Computed values

| Crystal | Space group | Case | Functional | Remark | Surface energy γ [J/m²] | measured |
|---|---|---|---|---|---|---|
| HfZr₂N₃ | P3̄m1 | (101̄0) surface, d_slab = 11.1 Å | PET-MAD-S 1.6 (machine-learned potential) | - | 2.56 | - |
| ε-Ti2N | P42/mnm | (001) surface, 9.1 Å film | PET-MAD-S 1.6 (machine-learned potential) | - | 2.94 | - |
| Mo | Im-3m | (110) surface, 11.1 Å film | WC | doubtful: it includes the strain energy of another functional's geometry | 3.18 | Mo (bcc, Im-3m): mean surface energy = 2.2 J/m² |
| Pd₅Ni | P3̄m1 | (101̄0) surface, d_slab = 4.8 Å | PET-OMat-S (machine-learned potential) | - | 1.51 | - |
| Al5As2Sb3 | I-4m2 | (100) surface, 4.2 Å film | DFT-PBE | doubtful: it includes the strain energy of another functional's geometry | 0.49 | - |
| rutile-type chromium(IV) oxide | - | (100) surface, d_slab = 8.8 Å | DFT-PBEsol | - | 1.14 | - |
| dhcp Co | P63/mmc | (0001) surface, 9.9 Å film | DFT (LDA) | doubtful: it includes the strain energy of another functional's geometry | 2.70 | Co (phase not stated): mean surface energy = 2.282 J/m² (high temperature, printed temperature unit doubtful) |
| TiMoSi₂ | P2₁/m | (100) surface, d_slab = 9.7 Å | PET-OMAD-S (machine-learned potential) | - | 1.92 | - |